DFT results

With r2SCAN+rVV10, we obtain for In3 Se4 Sn1 (space group I4/mmm, tetragonal) a Fermi-level density of states g(E_F) in the presence of SOC of 0.42 per eV per atom.
Calculations on Al1 Ba2 Te4 (space group P2_1/m, monoclinic) with r2SCAN+rVV10 yield a Fermi-level density of states g(E_F) in the presence of SOC of 0.07 per eV per atom.
With r2SCAN+rVV10, we obtain for Sb3 Se3 Te1 (space group I-43m, cubic) a Fermi-level density of states g(E_F) in the presence of SOC of 0.31 per eV per atom.
Calculations on Bi1 Ca1 Ir1 O6 (space group P-31c, trigonal) with DFT (r2SCAN) yield a Fermi-level density of states g(E_F) in the presence of SOC of 0.30 per eV per atom.
With DFT (r2SCAN), we obtain for Au1 In4 Pd1 Sr2 (space group Amm2, orthorhombic) a Fermi-level density of states g(E_F) in the presence of SOC of 0.38 per eV per atom.
Calculations on Al1 Ge1 Pt5 (space group P4/mmm, tetragonal) with DFT (r2SCAN) yield a Fermi-level density of states g(E_F) in the presence of SOC of 0.45 per eV per atom.
With DFT (r2SCAN), we obtain for Hf3 N1 Nb1 (space group Pm-3m, cubic) a Fermi-level density of states g(E_F) in the presence of SOC of 0.51 per eV per atom and a binding energy per atom relative to free atoms (SOC included) of 6.62 eV/atom.
Calculations on ordered IrGa0.5Al0.5 (space group P4/mmm, tetragonal) with DFT (r2SCAN) yield a Fermi-level density of states g(E_F) in the presence of SOC of 0.24 per eV per atom.
Calculations on Ta2Mn5AlB2 (space group P4/mbm) with DFT (r2SCAN) yield a Fermi-level density of states g(E_F) in the presence of SOC of 0.35 per eV per atom and a binding energy per atom relative to free atoms (SOC included) of 5.06 eV/atom.
With DFT (r2SCAN), we obtain for C3 Ga3 Hf2 Zr4 (space group C2/c, monoclinic) a Fermi-level density of states g(E_F) in the presence of SOC of 0.30 per eV per atom.
Calculations on La1 O6 Pt1 Ra2 (space group Fm-3m, cubic) with DFT (r2SCAN) yield a Fermi-level density of states g(E_F) in the presence of SOC of 0.46 per eV per atom.
With DFT (r2SCAN), we obtain for Ni2 Pd2 Sb4 Zr3 (space group Pm, monoclinic) a Fermi-level density of states g(E_F) in the presence of SOC of 0.29 per eV per atom.
Calculations on Cr1 Fe1 Ta2 (space group P4/mmm, tetragonal) with DFT (r2SCAN) yield a Fermi-level density of states g(E_F) in the presence of SOC of 0.69 per eV per atom and a binding energy per atom relative to free atoms (SOC included) of 5.79 eV/atom.
Calculations on Al1 Pt1 Si1 (space group F-43m, cubic) with DFT (r2SCAN) yield a Fermi-level density of states g(E_F) in the presence of SOC of 0.30 per eV per atom and a binding energy per atom relative to free atoms (SOC included) of 5.26 eV/atom.
With DFT (r2SCAN), we obtain for Rh5SnSi (space group P4/mmm) a Fermi-level density of states g(E_F) in the presence of SOC of 0.74 per eV per atom.
Calculations on Mo5 W7 (space group C2/m, monoclinic) with DFT (r2SCAN) yield a Fermi-level density of states g(E_F) in the presence of SOC of 0.40 per eV per atom.